Nb2Ta4CN2 [P1] | GGA-PBE (remark: doubtful: it includes the strain energy of another functional's geometry) | energy of mixing from Ta4Nb2N3 and Ta4Nb2C3 in the Cm structure -27.10 meV/atom